Formula & System & Functional & Remark & Energy change on desorption of the etch product [eV] \\
\hline
(0001)-oriented LaF$_3$ surface & reaction La(NH2)2* + F* → La vacancy + LaF(NH2)2(g) at a top La atom (originally bonded to 9 F), lateral cell area of 1.33 nm² & HSE06-D3(BJ)//r²SCAN+rVV10 & not checked against measurements; a state may be metastable & 5.89 \\
(110)-oriented CuBr surface & reaction Cu(CO)* + Br* → Cu vacancy + CuBr(CO)(g) at a top Cu atom (originally bonded to 3 Br), lateral cell area of 1.78 nm² & ωB97M-V//r²SCAN+rVV10 & not checked against measurements; the whole slab distorted, so it may not be the real surface & 1.94 \\
fluorinated α-Al$_2$O$_3$(0001) with 15.3 F/nm² & reaction Al(NH2)3* → Al vacancy + Al(NH2)3(g) at a top Al atom (originally bonded to 3 O and 3 F), lateral cell area of 1.37 nm² & RPBE//r²SCAN+rVV10 & not checked against measurements & 2.26 \\
α-AlF$_3$(01$\bar{1}$2) carrying one AlF$_3$ adspecies & reaction Al(THF)* + 3 F* → AlF3(THF)(g) at the added Al atom (originally bonded to 5 F), lateral cell area of 1.92 nm² & r²SCAN+rVV10 & not checked against measurements; a state may be metastable & 2.86 \\